rhombohedral ZnSc₂O₄ (space group #160) / LDA (remark: doubtful: it includes the strain energy of another functional's geometry) / formation energy from the elements: -3.3 eV atom⁻¹